Within GGA-PBEsol, AgP₂(001) surface (space group No. 14) (14.2 Å thick layer) is found to have an EA of 5.0 eV.
Within r2SCAN+rVV10, TiGeO₄(010) surface (space group No. 65) (6.4 Å thick layer) is found to have an EA of 6.1 eV.